Relaxed structures from a DFT study of the reaction BH3* + Cl* → BH2* + HCl* on Ir(111) precovered with 7.8 Cl per nm²

They can include metastable forms and reference structures, such as a clean host or a free molecule. Learned potentials proposed many of the starting structures, and made any amorphous part.

A slab (Cl8Ir96), relaxed in rev-vdW-DF2 with the first 64 atoms held:
104
Lattice="10.9144 0 0 -5.4572 9.4522 0 0 0 27.5" pbc="T T F"
Ir 1.364 0.788 6
Ir 4.093 0.788 6
Ir 6.822 0.788 6
Ir 9.55 0.788 6
Ir 0 3.151 6
Ir 2.729 3.151 6
Ir 5.457 3.151 6
Ir 8.186 3.151 6
Ir -1.364 5.514 6
Ir 1.364 5.514 6
Ir 4.093 5.514 6
Ir 6.822 5.514 6
Ir -2.729 7.877 6
Ir 0 7.877 6
Ir 2.729 7.877 6
Ir 5.457 7.877 6
Ir 0 0 8.228
Ir 2.729 0 8.228
Ir 5.457 0 8.228
Ir 8.186 0 8.228
Ir -1.364 2.363 8.228
Ir 1.364 2.363 8.228
Ir 4.093 2.363 8.228
Ir 6.822 2.363 8.228
Ir -2.729 4.726 8.228
Ir 0 4.726 8.228
Ir 2.729 4.726 8.228
Ir 5.457 4.726 8.228
Ir -4.093 7.089 8.228
Ir -1.364 7.089 8.228
Ir 1.364 7.089 8.228
Ir 4.093 7.089 8.228
Ir 0 1.575 10.456
Ir 2.729 1.575 10.456
Ir 5.457 1.575 10.456
Ir 8.186 1.575 10.456
Ir -1.364 3.938 10.456
Ir 1.364 3.938 10.456
Ir 4.093 3.938 10.456
Ir 6.822 3.938 10.456
Ir -2.729 6.301 10.456
Ir 0 6.301 10.456
Ir 2.729 6.301 10.456
Ir 5.457 6.301 10.456
Ir -4.093 8.665 10.456
Ir -1.364 8.665 10.456
Ir 1.364 8.665 10.456
Ir 4.093 8.665 10.456
Ir 1.364 0.788 12.684
Ir 4.093 0.788 12.684
Ir 6.822 0.788 12.684
Ir 9.55 0.788 12.684
Ir 0 3.151 12.684
Ir 2.729 3.151 12.684
Ir 5.457 3.151 12.684
Ir 8.186 3.151 12.684
Ir -1.364 5.514 12.684
Ir 1.364 5.514 12.684
Ir 4.093 5.514 12.684
Ir 6.822 5.514 12.684
Ir -2.729 7.877 12.684
Ir 0 7.877 12.684
Ir 2.729 7.877 12.684
Ir 5.457 7.877 12.684
Ir 2.735 0.011 14.88
Ir 5.458 0.006 14.938
Ir 1.361 2.359 14.877
Ir 4.098 2.354 14.948
Ir 0.003 4.717 14.874
Ir 2.734 4.726 14.858
Ir 5.453 4.704 14.891
Ir 8.189 4.718 14.911
Ir -1.351 7.088 14.881
Ir 1.373 7.086 14.934
Ir 4.098 7.089 14.944
Ir 6.818 7.087 14.873
Ir 5.455 9.44 14.944
Ir 8.205 0.011 14.954
Ir 6.831 2.353 14.973
Ir 9.55 2.359 14.963
Ir 1.375 3.941 17.009
Ir -2.712 6.297 17.007
Ir -4.088 8.645 17.045
Ir 0.022 1.58 17.099
Ir 2.717 1.588 17.084
Ir -1.33 3.949 17.093
Ir 4.064 3.936 17.065
Ir 6.814 3.935 17.098
Ir 0.028 6.299 17.103
Ir 2.719 6.302 17.093
Ir 5.474 6.276 17.076
Ir 1.366 8.647 17.081
Ir -1.323 8.666 17.076
Ir 5.448 1.558 17.16
Ir 8.203 1.584 17.176
Ir 4.109 8.637 17.161
Cl -2.695 7.99 18.997
Cl 1.339 1.669 19.14
Cl 2.971 4.902 19.088
Cl -0.658 5.14 19.147
Cl 6.32 5.149 19.131
Cl 5.156 1.484 19.45
Cl 8.401 1.921 19.441
Cl 4.249 8.379 19.448
